Computed values

When CsCl-type PbLi ((111) top surface, current in that plane and perpendicular to [10-1], single crystal with fully diffuse surfaces) is calculated with PBEsol + a Boltzmann size-effect model (remark: not checked against measurements; its bulk resistivity comes from a calculation that missed its lab check; the phonons aren't converged; the lattice has imaginary phonons at 295 K in one or more functionals), the square-wire resistivity at 295 K and 5 nm linewidth is 31.7 μΩ-cm, the square-wire resistivity at 295 K and 10 nm linewidth is 21.7 μΩ-cm and the square-wire resistivity at 295 K and 20 nm linewidth is 16.9 μΩ-cm. We ran r2SCAN + a Boltzmann size-effect model on 4H-Ag (P63/mmc) ((0001) top surface, current along [11-20], single crystal with fully diffuse surfaces) (remark: not checked against measurements) and found that its square-wire resistivity at 295 K and 5 nm linewidth is 13.4 μΩ-cm, its square-wire resistivity at 295 K and 10 nm linewidth is 8.03 μΩ-cm and its square-wire resistivity at 295 K and 20 nm linewidth is 5.19 μΩ-cm.